First-principles data

Q: What does r²SCAN + Landauer transport give for the B-doped Σ3 (112)[1-10] symmetric tilt grain boundary of fcc Cu (interstitial dopant, areal concentration 1.6×10¹⁸ m⁻²) (remark: this method missed its lab check on pure metals' clean boundaries; may not be converged)?
A: The ΔRA relative to the clean boundary is 0.117 fΩ m², the AR is 0.222 fΩ m², the R̄ is 20.0 % and the area-normalised Landauer conductance, G/A is 0.9014 ×10¹⁵ S/m².

Task: estimate the LDA + Landauer transport result for the Co-doped Σ3 (112)[1-10] symmetric tilt grain boundary of fcc Rh (solute in place of Rh, solute density per area 1.41 nm⁻²) (remark: the same calculation in r2SCAN missed its lab check on pure metals' clean boundaries; what a magnetic solute adds depends strongly on the functional; may not be converged).
Answer: ΔRA relative to the clean boundary 0.014 fΩ m², AR 0.398 fΩ m², R̄ 47.8 % and area-normalised Landauer conductance, G/A 1.201 ×10¹⁵ S/m²

Q: What does PBEsol + Landauer transport give for the Co impurity in the coherent twin boundary (Σ3 [1-10](111) symmetric tilt) of FCC Ir (solute in place of Ir, solute density per area 1.3 nm⁻²) (remark: the same calculation in r2SCAN missed its lab check on pure metals' clean boundaries; the functionals differ widely on the added resistance; what a magnetic solute adds depends strongly on the functional; may not be converged)?
A: The ΔRA relative to the clean boundary is 0.0378 fΩ m², the AR is 0.134 fΩ m², the R̄ is 20.5 % and the area-normalised Landauer conductance, G/A is 1.524 ×10¹⁵ S/m².

Task: estimate the LAK + Landauer transport result for Sn at the bcc Mo Σ19(116)[1-10] STGB (solute in place of Mo, solute density per area 1.63 nm⁻²) (remark: the same calculation in r2SCAN missed its lab check on pure metals' clean boundaries; may not be converged).
Answer: ΔRA relative to the clean boundary 0.022 fΩ m², AR 0.919 fΩ m², R̄ 52.2 % and area-normalised Landauer conductance, G/A 0.5684 ×10¹⁵ S/m²

Task: estimate the PBEsol + Landauer transport result for substitutional Cu on the Ni site at the Σ5(210)[001] symmetric tilt grain boundary of CsCl-type NiAl (areal solute density 1.36 atoms/nm²) (remark: the same calculation in r2SCAN missed its lab check on pure metals' clean boundaries; may not be converged).
Answer: ΔRA relative to the clean boundary 0.024 fΩ m², AR 0.806 fΩ m², R̄ 45.2 % and area-normalised Landauer conductance, G/A 0.5602 ×10¹⁵ S/m²

Task: estimate the PBEsol + Landauer transport result for Sn at the (10-13)[1-210] symmetric tilt grain boundary in hcp Ru (substituting for Ru, 2.25 solute atoms per nm²) (remark: the same calculation in r2SCAN missed its lab check on pure metals' clean boundaries; may not be converged).
Answer: ΔRA relative to the clean boundary 0.206 fΩ m², AR 0.526 fΩ m², R̄ 47.9 % and area-normalised Landauer conductance, G/A 0.9107 ×10¹⁵ S/m²

Q: What does PBEsol + Landauer transport give for Ag at the Σ5 (310)[001] symmetric tilt grain boundary in bcc W (solute in place of W, solute density per area 1.26 nm⁻²) (remark: the same calculation in r2SCAN missed its lab check on pure metals' clean boundaries; may not be converged)?
A: The ΔRA relative to the clean boundary is 0.21 fΩ m², the AR is 1.24 fΩ m², the R̄ is 54.1 % and the area-normalised Landauer conductance, G/A is 0.4370 ×10¹⁵ S/m².

Task: estimate the LAK + Landauer transport result for Ru substituting for Co at the Σ5 (310)[001] symmetric tilt grain boundary in fluorite CoSi2 (1.12 solute atoms per nm²) (remark: the same calculation in r2SCAN missed its lab check on pure metals' clean boundaries; a lower structure may exist; may not be converged).
Answer: ΔRA relative to the clean boundary -0.040 fΩ m², AR 2.43 fΩ m², R̄ 65.7 % and area-normalised Landauer conductance, G/A 0.2702 ×10¹⁵ S/m²

Q: What does PBEsol + Landauer transport give for Ti at the [1-10]-tilt Σ11 (332) symmetric grain boundary in fcc Al (solute in place of Al, solute density per area 0.89 nm⁻²) (remark: the same calculation in r2SCAN missed its lab check on pure metals' clean boundaries; may not be converged)?
A: The ΔRA relative to the clean boundary is 0.087 fΩ m², the AR is 0.398 fΩ m², the R̄ is 36.8 % and the area-normalised Landauer conductance, G/A is 0.9255 ×10¹⁵ S/m².